Computed values

DFT-r2SCAN predicts that La4CuAg (space group P4/mmm) has a La 5d partial density of states at the Fermi level per eV per La atom of 1.08, a La 4f partial density of states at the Fermi level per eV per La atom of 0.11, a Cu 3d partial density of states at the Fermi level per eV per Cu atom of 0.14 and an Ag 4d partial density of states at the Fermi level per eV per Ag atom of 0.072.

DFT-r2SCAN gives CmSb3O9 (space group Cmcm) an average electron effective mass of 0.34 m_0.

DFT-r2SCAN predicts that Ti4Co5Al (space group P4/mmm) has a calculated electronic band gap of 0.0 eV.

DFT-r2SCAN gives LiCuPaS3 (space group P21/m) a 3d orbital population per Cu atom (occupied states) of 9.7, a DOS-weighted average of E − E_VBM over occupied Cu 3d states of -3.45 eV, a 6d orbital population per Pa atom (occupied states) of 2.6, a 5f orbital population per Pa atom (occupied states) of 1.8, a DOS-weighted average of E − E_VBM over occupied Pa 5f states of -1.81 eV and a 3p orbital population per S atom (occupied states) of 4.7.